Simulation summary

GFN1-xTB (tight binding) gives Si2C3 (C2/m) an average volume per atom of 10.4 Å³ per atom.
LAK gives La2Pd2GeAs (P-6m2) (remark: doubtful: it includes the strain energy of another functional's geometry) a formation energy per atom of -1.12 eV atom⁻¹.